{"formula": "Rh", "sg": "#225", "case": "pair of substitutional copper (replacing rhodium) and interstitial carbon atoms, 108-atom host supercell", "xc": "r²SCAN", "remark": "not checked against measurements; only an order of magnitude, with no vibrational entropy", "equilibrium log₁₀[c_pair/(c_1 c_2)] in dilute solution at 100 °C (c_1 and c_2 for unpaired atoms, all concentrations per host atom)": 3.0, "equilibrium log₁₀[c_pair/(c_1 c_2)] in dilute solution at 400 °C (c_1 and c_2 for unpaired atoms, all concentrations per host atom)": 2.2}
{"formula": "Cu", "sg": "#225", "case": "substitutional Mn-Ti pair (both on Cu sites), 108-atom host supercell", "xc": "RPBE on rescaled r²SCAN geometries", "remark": "not checked against measurements; only an order of magnitude, with no vibrational entropy", "equilibrium log₁₀[c_pair/(c_1 c_2)] in dilute solution at 100 °C (c_1 and c_2 for unpaired atoms, all concentrations per host atom)": 2.0, "equilibrium log₁₀[c_pair/(c_1 c_2)] in dilute solution at 400 °C (c_1 and c_2 for unpaired atoms, all concentrations per host atom)": 1.8}
{"formula": "Ru", "sg": "P63/mmc", "case": "Mn-H pair (Mn on Ru's site and interstitial H), 96-site supercell", "xc": "RPBE on rescaled r²SCAN geometries", "remark": "not checked against measurements; the functionals find different magnetic states; only an order of magnitude, with no vibrational entropy", "equilibrium log₁₀[c_pair/(c_1 c_2)] in dilute solution at 100 °C (c_1 and c_2 for unpaired atoms, all concentrations per host atom)": 2.1, "equilibrium log₁₀[c_pair/(c_1 c_2)] in dilute solution at 400 °C (c_1 and c_2 for unpaired atoms, all concentrations per host atom)": 1.7}
{"formula": "Ir", "sg": "#225", "case": "C_i-F_Ir defect pair (F off-center), 108-atom host supercell", "xc": "PBEsol on rescaled r²SCAN geometries", "remark": "not checked against measurements; may include binding to the vacancy beside F; the interaction reaches far, so further shells and periodic images may matter; only an order of magnitude, with no vibrational entropy", "equilibrium log₁₀[c_pair/(c_1 c_2)] in dilute solution at 100 °C (c_1 and c_2 for unpaired atoms, all concentrations per host atom)": 19.8, "equilibrium log₁₀[c_pair/(c_1 c_2)] in dilute solution at 400 °C (c_1 and c_2 for unpaired atoms, all concentrations per host atom)": 10.9}
{"formula": "Mo", "sg": "#229", "case": "Ru_Mo–F_Mo pair (with F off-center), 108-atom host supercell", "xc": "RPBE on rescaled r²SCAN geometries", "remark": "not checked against measurements; may include binding to the vacancy beside F; only an order of magnitude, with no vibrational entropy", "equilibrium log₁₀[c_pair/(c_1 c_2)] in dilute solution at 100 °C (c_1 and c_2 for unpaired atoms, all concentrations per host atom)": 5.8, "equilibrium log₁₀[c_pair/(c_1 c_2)] in dilute solution at 400 °C (c_1 and c_2 for unpaired atoms, all concentrations per host atom)": 3.6}